Within PBE, a (110)-cut slab of gallium antimonide (GaSb) (≈9-Å-thick layer) is found to have an E_vac − E_CBM of 4.0 eV.

The (10-10) surface of AgHF2 [R-3m] (8.9 Å film) was studied in LDA, where its E_vac − E_CBM equals 6.0 eV.

A (101̄0)-oriented surface of Sn₂PbS₃ [P3̄m1, no. 164] (7.2 Å thick layer) was studied in PBEsol, where its E_vac − E_CBM equals 4.4 eV.

A (100)-oriented surface of tin dioxide (SnO₂) [P4₂/nmc, no. 137] (7.2 Å thick layer) was studied in PBE, where its E_vac − E_CBM equals 6.3 eV. Experimentally, SnO2 (rutile, P42/mnm) has an electron affinity of 4.5 eV (approximate, from conduction band minimum versus vacuum).

Within r²SCAN+D3(BJ), a nanosheet of Sb₂Se₂Te [R3m, no. 160] (2 layers thick) (remark: doubtful) is found to have an E_vac − E_CBM of 4.1 eV.

Within PBE, a (101̄0)-oriented surface of zinc oxide (ZnO) (8.5 Å thick layer) is found to have an E_vac − E_CBM of 4.8 eV. When it is measured, the electron affinity is 4.6 eV (single crystal, (10-10) face, sputtered and annealed, extrapolated to time zero after annealing, ARUPS).

A (101̄0)-oriented surface of w-boron nitride [P6₃mc, no. 186] (11.1 Å thick layer) was studied in HSE06@PBE, where its E_vac − E_CBM equals 2.0 eV. Measurements on BN (cubic, F-43m) find an electron affinity of -0.3 eV.

A (001)-oriented surface of monoclinic silver carbonate (5.0 Å thick layer) was studied in PW91, where its E_vac − E_CBM equals 4.3 eV.